| Crystal | Symmetry | Functional | Theoretical band gap [eV] | expt. |
|---|---|---|---|---|
| Hg2GeSe4 | Aem2 | LDA | 0.00 | Hg2GeSe4 (low-temperature tetragonal, I-4): band gap = 1.17 eV |